Calculated properties

CoRh2Pd12 (space group C2/m) / r²SCAN+rVV10 (remark: doubtful: it includes the strain energy of another functional's geometry) / energy of mixing ΔE_mix (reference states: RhPd4 and CoPd4, both in space group R-3m) -17.24 meV atom⁻¹